Calculated properties

| Crystal | Space group | System | Method | Remark | Result |
|---|---|---|---|---|---|
| iron selenide (FeSe) | - | two-dimensional crystal | GGA-PBEsol | doubtful | lowest optical phonon at the zone centre (negative if imaginary) 149.3 cm⁻¹ |
| In3P2As | Pmn2_1 | - | r²SCAN | - | electron effective mass 0.05 electron masses |
| GeSc2Se2Te2 | I-4m2 | -0.8% biaxial strain in the (001) plane | r²SCAN | - | strain normal to the (001) plane 0.183 % |
| ordered Ge0.75Si0.25 | R3m | - | GFN1-xTB (tight binding) | - | lowest optical phonon at the zone centre (negative if imaginary) 57.34 cm⁻¹ |